Simulation summary

PBE run on indium(III) arsenide (InAs) (remark: doubtful) finished: polycrystalline longitudinal sound velocity = 3.725 km/s, vt (polycrystal) = 1.883 km/s, Debye temperature from elastic wave velocities = 203.1 K; vs experiment: longitudinal speed of sound = 4.28 km/s, transverse speed of sound = 2.35 km/s, Debye temperature = 248 K (cubic, 300 K)
MS2 run on (110)-oriented Sn4Cu surface in Ccce, No. 68, slab thickness = 11.1 Å (remark: doubtful: it includes the strain energy of another functional's geometry) finished: surface energy σ = 0.61 J/m^2
PBEsol run on Ga2S2Te in I41md, Cd substituting for Ga, 1 in 12 finished: substitution energy E_sub = 1.25 eV
PET-OMat-S (machine-learned potential) run on HfZrC in Pmn21 finished: bulk modulus B = 164 GPa
MS2 run on In3P2As in Imm2, No. 44 finished: me* = 0.04 m0
rev-vdW-DF2 run on boron antimonide (BSb) in Fmm2, No. 42, two-dimensional structure, layer count 2 finished: nearest-neighbor distance averaged over all atoms = 2.149 Å
LDA run on WMoSe2Te2 in P3m1, neutral Se vacancy (next to 3 Mo), 24-atom cell, from the pure elements (remark: doubtful: it includes the strain energy of another functional's geometry) finished: formation energy = 3.66 eV
PET-OMat-S (machine-learned potential) run on Si6GeSn5 in P3m1, No. 156, Sb_Sn (site 5 of 5), 1/15 substitution finished: substitution energy E_sub = 0.44 eV